Computed values

disordered RuO2/Ru(0001) with 3.8 OH nm⁻², a stand-in for ruthenium's native oxide, reaction Ru(chd)(CO)3 → RuC9H8O3* (in which its C bonds to the surface's O; Ru(chd)(CO)3 = tricarbonyl(1,3-cyclohexadiene)ruthenium), 1.57 nm² cell by RPBE//r²SCAN+rVV10 (remark: r2SCAN+rVV10 missed its lab check on barriers; a lower, reacted state exists; its electronic state is in doubt; one patch of a glass that a learned potential made) => activation energy from the adsorbed state 0.45 eV
wurtzite-structure (B4) CoO(0001) with 5.7 bridging OH per nm², standing in for the native oxide of cobalt, reaction C4H12NOSi* + H* → C4H13NOSi at a full inhibitor layer of bis(dimethylamino)dimethylsilane (bound by SiMe2(NMe2)2 + H* → SiC4H12N* + C2H7N; 2.8 per nm²), 1.40 nm² cell by r²SCAN+rVV10 (remark: the saddle may be that of another motion) => dTS(H–O) of the bond formed in the reaction 0.97 Å, O–H separation at the saddle point for the bond that breaks 3.70 Å, shorter of the two scissile oxygen–cobalt bond distances at the transition state 2.15 Å, longer of the two scissile O–Co bond lengths in the TS geometry 3.02 Å, lower bound on the imaginary frequency of the transition state 275 cm-1, zero-point energy change from the reactant state to the transition state -0.03 eV
amorphous Al2O3 surface with 7.2 F atoms per nm², reaction Mo(PhEt)2 → Mo(PhEt)* + PhEt (Mo(PhEt)2 = bis(ethylbenzene)molybdenum), 2.22 nm² cell by r²SCAN+rVV10 (remark: one patch of a glass that a learned potential made; the saddle covers only part of the step; the slab has a lower form) => dTS(Mo–F) of the bond formed in the reaction 2.23 Å, smallest of the 6 scissile molybdenum–carbon bond distances at the transition state 2.57 Å, longest molybdenum–carbon distance in the transition state among the 6 such bonds broken in the reaction 4.21 Å, lower bound on the imaginary frequency of the transition state 33 cm-1, zero-point correction to the TS energy referenced to the separated reactants 0.02 eV
hydroxylated monoclinic ZrO2(-111), with 4.5 bridging OH per nm², carrying the product of O-H* + Mo(MeCp)(CO)2(NO) → O-Mo(CO)2(NO)* + MeCpH, H2 adsorbed, 1.33 nm² cell by r²SCAN+rVV10 (remark: the reference surface relaxed to a lower form) => nearest molecule-to-surface H-H distance 2.44 Å, net Bader charge on the adsorbed molecule 0.00 e
HfO2 (amorphous, bare surface), reaction Mo(PhEt)2 → Mo(PhEt)* + PhEt (Mo(PhEt)2 = bis(ethylbenzene)molybdenum), 1.19 nm² cell, gas at 10 Pa by transition-state theory on ωB97M-V//r²SCAN+rVV10 (remark: r2SCAN+rVV10 missed its lab check on sticking probabilities; a higher saddle may lie on the way; a lower path may exist; an unconfirmed saddle; an upper limit; crowded by its periodic images; its electronic state is in doubt; one patch of a glass that a learned potential made) => lg(r_net / s⁻¹) per site, competing pathways excluded, T = 150 °C -11.0, lg(r_net / s⁻¹) per site, competing pathways excluded, T = 250 °C -6.6, lg(r_net / s⁻¹) per site, competing pathways excluded, T = 350 °C -5.2, lg(r_net / s⁻¹) per site, competing pathways excluded, T = 450 °C -4.7
amorphous MoO3 with 4.1 OH per nm² (a model of molybdenum's native oxide), carrying the product of O-H* + MoO2(acac)2 → O-MoO2(acac)* + Hacac, reaction MoO2(acac)* + H2 → (MoO2(acac)·H2)* (with its H-H bond parted), 1.46 nm² cell, gas at 10 Pa by transition-state theory on rev-vdW-DF2//r²SCAN+rVV10 (remark: not checked against measurements; from a constrained structure, not a true saddle; one patch of a glass that a learned potential made; the precursor's own reaction is doubtful; with estimated vibrations) => Arrhenius activation energy for reaction from the adsorbed state (250 °C) 1.75 eV, log10[k(250 °C)/s⁻¹] for the adsorbed precursor state reacting -5.6, log10 of the backward rate constant (s⁻¹) at 250 °C -2.4, log10 of the fraction of impinging molecules that react at 250 °C -18.0
bare W(110) surface, reaction [C5H7O2]* + MoCp2H2 → H* + [C5H7O2]MoH(C5H5)2* (MoCp2H2 = bis(cyclopentadienyl)dihydridomolybdenum) at a full inhibitor layer of acetylacetone (enol) (bound by Hacac → C5H7O2* + ½ H2; 2.7 per nm²), 1.48 nm² cell, gas at 10 Pa by transition-state theory on optB88-vdW//r²SCAN+rVV10 (remark: not checked against measurements; from a constrained structure, not a true saddle; with estimated vibrations) => log10[k(250 °C)/s⁻¹] for the adsorbed precursor state reacting -39.4
bare CoSi2(111), ending in a Si-Co-Si trilayer, reaction RuO4 → RuO3* + O* (with further changes of bonds), 1.10 nm² cell by r²SCAN+rVV10 (remark: a structure isn't fully relaxed; other bonds change too) => qB(reacting Si, TS) from Bader charge analysis 1.33 e, qB(reacting Ru, TS) from Bader charge analysis 0.87 e, qB(reacting O, TS) from Bader charge analysis -1.38 e
pristine NiAl(110), butanethiol adsorbed, 0.92 nm² cell by transition-state theory on r²SCAN+rVV10 (remark: not checked against measurements) => kB T² d ln k_des/dT for molecular desorption at 250 °C 0.87 eV, log10 of the pre-exponential for desorption of the adsorbed molecule without reaction, in s⁻¹, at 250 °C 17.7, log10 k_des (k_des in s⁻¹) for desorption of the intact molecule at 150 °C 7.3, log10 k_des (k_des in s⁻¹) for desorption of the intact molecule at 250 °C 9.3, log10 k_des (k_des in s⁻¹) for desorption of the intact molecule at 350 °C 10.6, log10 k_des (k_des in s⁻¹) for desorption of the intact molecule at 450 °C 11.5
bare Cu(111) surface, reaction Ru(EtCp)2 → C14H17Ru* + H* (by C-H scission; Ru(EtCp)2 = bis(ethylcyclopentadienyl)ruthenium) at a full inhibitor layer of 1,2,4-triazole (bound by triazole → C2H2N3* + ½ H2; 5.4 per nm²), less one molecule per cell,, 1.48 nm² cell by rev-vdW-DF2//r²SCAN+rVV10 (remark: not checked against measurements; the inhibitors move aside, over an unknown barrier) => energy change of reaction from isolated reactants to adsorbed products 1.20 eV
bare Ru(0001) surface, reaction [C2H3O2]* + Ru(PhEt)(Et-chd) → [C2H3O2]Ru(PhEt)* + Et-chd (Ru(PhEt)(Et-chd) = (1-ethyl-1,4-cyclohexadiene)(ethylbenzene)ruthenium) at a full inhibitor layer of acetic acid (bound by AcOH → C2H3O2* + ½ H2; 7.6 per nm²), less one molecule per cell,, 1.57 nm² cell, gas at 10 Pa by transition-state theory on r²SCAN+rVV10 (remark: not checked against measurements; from a constrained structure, not a true saddle; with estimated vibrations) => log10 of the fraction of impinging molecules that react at 250 °C -20.9
clean C54-TiSi2(001) surface, reaction Ru(C6H6)(chd) → Ru(C6H6)* + chd* (Ru(C6H6)(chd) = (benzene)(1,3-cyclohexadiene)ruthenium), 1.57 nm² cell, gas at 10 Pa by transition-state theory on optB88-vdW//r²SCAN+rVV10 (remark: r2SCAN+rVV10 missed its lab check on sticking probabilities; from a constrained structure, not a true saddle; its electronic state is in doubt; other bonds change too; the adsorbed molecule has a nearly broken bond; the slab has a lower form; with estimated vibrations) => lg(r_net / s⁻¹) per site, competing pathways excluded, T = 150 °C 4.2, lg(r_net / s⁻¹) per site, competing pathways excluded, T = 250 °C 4.2, lg(r_net / s⁻¹) per site, competing pathways excluded, T = 350 °C 4.1, lg(r_net / s⁻¹) per site, competing pathways excluded, T = 450 °C 4.1
H-passivated Si(110) with a single H bonded to every outermost Si atom, HfCl4 adsorbed, 1.25 nm² cell by transition-state theory on HSE06-D3(BJ)//r²SCAN+rVV10 (remark: not checked against measurements) => log10 k_des (k_des in s⁻¹) for desorption of the intact molecule at 150 °C 11.1, log10 k_des (k_des in s⁻¹) for desorption of the intact molecule at 250 °C 12.1, log10 k_des (k_des in s⁻¹) for desorption of the intact molecule at 350 °C 12.7, log10 k_des (k_des in s⁻¹) for desorption of the intact molecule at 450 °C 13.1
amorphous SiO2 surface with an OH density of 4.1 nm⁻² and chemisorbed O-Mo(PhEt)(PhEt·H)* formed when Mo(PhEt)2 reacts at O-H* with H transferred to one ethylbenzene ligand, reaction Mo(PhEt)(PhEt·H)* + H2 → MoH(PhEt)(PhEt·H)* + H* (with that H on an atom that held the fragment, and then MoC16H22 leaves to the gas), 1.45 nm² cell by HSE06-D3(BJ)//r²SCAN+rVV10 (remark: not checked against measurements; a lower path may exist; an approximate top, which may be no true saddle; one patch of a glass that a learned potential made; the precursor's own reaction is doubtful; the saddle covers only part of the step; the slab has a lower form) => activation energy from the adsorbed state 0.95 eV, ΔE‡ relative to the separated reactants 0.85 eV
bare Co(0001) surface, reaction Ru(EtCp)(dmpd) → C14H19Ru* + H* (by C-H scission; Ru(EtCp)(dmpd) = (2,4-dimethylpentadienyl)(ethylcyclopentadienyl)ruthenium), 0.84 nm² cell by r²SCAN+rVV10 (remark: this method missed its lab check on barriers; crowded by its periodic images; the saddle may be that of another motion) => ΔE‡ relative to the separated reactants -0.68 eV
bare Pt(111) surface, HfCl4 adsorbed on a full inhibitor layer of butanal (bound by butanal → C4H7O* + ½ H2; 5.4 per nm²), 1.67 nm² cell by optB88-vdW//r²SCAN+rVV10 (remark: not checked against measurements; the adsorbed precursor has a lower state, perhaps behind a barrier; the reference layer relaxed to a lower form) => adsorption energy of the intact molecule, negative when bound -0.50 eV
bare NiSi(010), in the setting Pnma, whose b is the shortest axis, reaction [C4H9S]* + Hf(NMe2)4 → NMe2* + [C4H9S]Hf(NMe2)3 (Hf(NMe2)4 = tetrakis(dimethylamido)hafnium) at a full inhibitor layer of butanethiol (bound by BuSH → C4H9S* + H*; 4.4 per nm²), 1.13 nm² cell, gas at 10 Pa by transition-state theory on optB88-vdW//r²SCAN+rVV10 (remark: not checked against measurements; crowded by its periodic images; from a constrained structure, not a true saddle; the final products' energy is unknown; the slab has a lower form; with estimated vibrations) => lg(r_net / s⁻¹) per site, competing pathways excluded, T = 150 °C -47.8, lg(r_net / s⁻¹) per site, competing pathways excluded, T = 250 °C -40.0, lg(r_net / s⁻¹) per site, competing pathways excluded, T = 350 °C -34.7
bare Ir(111), MoO2Cl2 adsorbed on a full inhibitor layer of butanethiol (bound by BuSH → C4H9S* + ½ H2; 5.7 per nm²), 1.59 nm² cell by transition-state theory on r²SCAN+rVV10 (remark: not checked against measurements; with estimated vibrations) => kB T² d ln k_des/dT for molecular desorption at 400 °C 0.50 eV, log10 of the pre-exponential for desorption of the adsorbed molecule without reaction, in s⁻¹, at 400 °C 16.4, log10 k_des (k_des in s⁻¹) for desorption of the intact molecule at 250 °C 11.6, log10 k_des (k_des in s⁻¹) for desorption of the intact molecule at 400 °C 12.7
TiN(111), with a full layer of O in the places of the next N, and H on one O in three, methoxo(methyl)bis(methylcyclopentadienyl)hafnium adsorbed, 1.62 nm² cell by optB88-vdW//r²SCAN+rVV10 (remark: not checked against measurements) => adsorption energy of the intact molecule, negative when bound -1.40 eV
bare Mo(110) versus chlorinated monoclinic HfO2(-111), with 2.3 terminal Cl and 6.9 bridging Cl per nm², initial uptake of MoO2Cl2 with no inhibitor, precursor at 10 Pa by transition-state theory on rev-vdW-DF2//r²SCAN+rVV10 (no better than guessing on published processes) (remark: this method missed its lab check on sticking probabilities; first steps on ideal surfaces, not a film's selectivity; the limits are for a further step that takes 1 s or no time; this approach missed its lab check on selectivity; uptake on Mo(110) may be too high) => lower limit of log10 of the uptake rate on Mo(110) over that on chlorinated HfO2 (250 °C) 8.8, lower limit of log10 of the uptake rate on Mo(110) over that on chlorinated HfO2 (400 °C) 8.0, lower limit of log10 of the uptake rate on Mo(110) over that on chlorinated HfO2 (550 °C) 7.4, upper limit of log10 of the uptake rate on Mo(110) over that on chlorinated HfO2 (250 °C) 15.2, upper limit of log10 of the uptake rate on Mo(110) over that on chlorinated HfO2 (400 °C) 15.6, upper limit of log10 of the uptake rate on Mo(110) over that on chlorinated HfO2 (550 °C) 15.9
amorphous Si3N4 with 4.3×10¹⁴ cm⁻² NH2 and 4.3×10¹⁴ cm⁻² NH, tricarbonyl(trimethylenemethane)ruthenium adsorbed on a full inhibitor layer of 1,2-ethanedithiol (bound by ethanedithiol + NH2* → C2H5S2* + NH3; 3.4 per nm²), 1.16 nm² cell by transition-state theory on HSE06-D3(BJ)//r²SCAN+rVV10 (remark: not checked against measurements; one patch of a glass that a learned potential made; the reference layer relaxed to a lower form; the slab has a lower form; with estimated vibrations) => log10 k_des (k_des in s⁻¹) for desorption of the intact molecule at 150 °C 12.1
bare cubic TaN(100), distorted, inhibitor layer of ethanol (bound by EtOH → C2H5O* + ½ H2), 1.54 nm² cell by optB88-vdW//r²SCAN+rVV10 (remark: r2SCAN+rVV10 missed its lab check on layers' densities and losses; its electronic state is in doubt) => θ_sat, until sites run out or further molecules gain over 0.9 eV less than the first 7.8 molecules per nm²
amorphous WO3 with 4.1 OH/nm² (model of the native oxide on W), reaction O-H* + MoO2Cl2 → O-MoO2Cl* + HCl at a full inhibitor layer of butylphosphonic acid (bound by BuPO3H2 + OH* → PC4H10O3* + H2O; 1.4 per nm²), 1.46 nm² cell by optB88-vdW//r²SCAN+rVV10 (remark: not checked against measurements; one patch of a glass that a learned potential made) => energy change of reaction from isolated reactants to adsorbed products -0.53 eV, reaction energy from the separated reactants to the separated products -0.04 eV
clean tungsten-terminated WC(0001), (cyclopentadienyl)tris(dimethylamido)hafnium adsorbed, 0.88 nm² cell by r²SCAN+rVV10 (remark: not checked against measurements) => adsorption energy of the intact molecule, negative when bound -3.50 eV
hydroxylated wz-ZnO(0001) slab with a bridging OH surface density of 5.6 nm⁻², reaction O-H* + Ru(EtCp)2 → O-Ru(EtCp)* + EtCpH (Ru(EtCp)2 = bis(ethylcyclopentadienyl)ruthenium) at a full inhibitor layer of aniline (bound by aniline + OH* → C6H6N* + H2O; 4.9 per nm²), less one molecule per cell,, 1.44 nm² cell, gas at 10 Pa by transition-state theory on rev-vdW-DF2//r²SCAN+rVV10 (remark: not checked against measurements; from a constrained structure, not a true saddle; the polar slab has an unscreened field; with estimated vibrations) => Arrhenius activation energy for reaction from the adsorbed state (250 °C) 5.58 eV, log10[k(250 °C)/s⁻¹] for the adsorbed precursor state reacting -40.8, log10 of the fraction of impinging molecules that react at 250 °C -54.4
H-terminated Ge(100)-(2×1), one H per surface dimer atom, reaction Ru(EtCp)2 → Ru(EtCp)* + EtCp* (with further changes of bonds; Ru(EtCp)2 = bis(ethylcyclopentadienyl)ruthenium), 1.28 nm² cell by HSE06-D3(BJ)//r²SCAN+rVV10 (remark: r2SCAN+rVV10 missed its lab check on barriers; a lower path may exist; other bonds change too) => activation energy from the adsorbed state 3.41 eV, ΔE‡ relative to the separated reactants 2.56 eV